Calculated properties

[transition-state theory on rev-vdW-DF2//r2SCAN+rVV10 (no better than guessing on published processes)] clean Cu(111) vs. SiOCH modelled as methylated a-SiO2 with 2.8 Si-CH3/nm² and 1.4 OH/nm², initial uptake of bis(cyclopentadienyl)cobalt after the inhibitor bis(dimethylamino)dimethylsilane (100 Pa; a layer with a one-molecule gap in each cell wherever it stays, which leaves SiOCH with none), precursor pressure at the surface 10 Pa (remark: this method missed its lab check on sticking probabilities; first steps on ideal surfaces, not a film's selectivity; one patch of a glass that a learned potential made; the slab may have a lower form; this approach missed its lab check on selectivity; uptake on Cu(111) may be too high): base-10 logarithm of the uptake rate on Cu(111) relative to SiOCH at 150 °C = 10.5, base-10 logarithm of the uptake rate on Cu(111) relative to SiOCH at 250 °C = 7.4, base-10 logarithm of the uptake rate on Cu(111) relative to SiOCH at 350 °C = 5.4